1T-TaTe2 (#164) by rVV10 (remark: without LO-TO splitting) -> highest zone-center phonon 202 cm⁻¹
Ti2TaAlC2 (#186) by PBEsol (remark: without LO-TO splitting) -> highest zone-center phonon 674 cm⁻¹